Simulation summary

K2CaEuSb2 [P-4m2] by r2SCAN+rVV10 => NN Ca–Sb separation 3.19 Å, NN Eu–Sb separation 3.19 Å, NN K–Sb separation 3.50 Å